[TASK] N on Si's site near the interface of HfO2/SiO2 on Si0.75Ge0.25(001) strained to Si, 2.7 Å into the Si0.75Ge0.25 from interface 1, the upper (001) face of Si0.75Ge0.25 against SiO2 (remark: one site in one model; shallow levels aren't counted): equilibrium charge state with E_F = E_VBM of Si0.75Ge0.25 = 0.00 e, equilibrium charge state with E_F at the conduction band edge of Si0.75Ge0.25 = -1 e
[HSE06] a Si vacancy near the interface of SiO2 on Si0.75Ge0.25(001) strained to Si, 8.9 Å into the Si0.75Ge0.25 from interface 2, at a site bonded to 1 Ge + 3 Si (remark: one site in one model; shallow levels aren't counted; a nearby site is lower; a lower state of another sort isn't counted): equilibrium charge state with E_F = E_VBM of Si0.75Ge0.25 = 0.00 e, equilibrium charge state with E_F at the conduction band edge of Si0.75Ge0.25 = -2 e